Simulation summary

crystal; system; functional; remark; change in the electrostatic potential step (vacuum above minus below) [mV]; switchable 2D polarization (half the magnitude of the change in the vertical dipole per area) [pC/m]
a bilayer of WSiGeN4 (N-Si-N-W-N-Ge-N from the bottom) on WSi2N4 sliding from AbBcBbA BaAcAaB to AbBcBbA CbBaBbC stacking; sites lettered from the bottom, anions in capitals, strained to a common lattice; HSE06-D3(BJ) on r2SCAN+rVV10 geometries; not checked against measurements; 0.8; 0.003
bilayer of WSSe (S-W-Se from the bottom) on WSSe (Se-W-S from the bottom) sliding from AbA BcB to AbA CaC stacking; out-of-plane pressure of 4 GPa, stacking labeled bottom to top, anions in uppercase; HSE06-D3(BJ) on r2SCAN+rVV10 geometries; not checked against measurements; 224.2; 0.993